Simulation summary

Crystal & Space group & Case & Theory & Remark & Calculated minimum direct band gap [eV] \\
\hline
AuLiC$_{2}$ & P$\bar{6}$m2, No. 187 & - & DFT (r2SCAN) & - & 1.795 \\
YLiBr$_{4}$ & C2/m, No. 12 & - & DFT (r2SCAN) & - & 3.617 \\
Be$_{4}$SO$_{3}$ & Amm2, No. 38 & - & hybrid DFT (HSE06) & - & 4.199 \\
Cd5HgSe4Te2 & P3m1 & +4.5% uniaxial strain along [11-20], other dimensions held & rev-vdW-DF2 & doubtful: the gap is so narrow that the bands may be crossed or inverted & 0.098 \\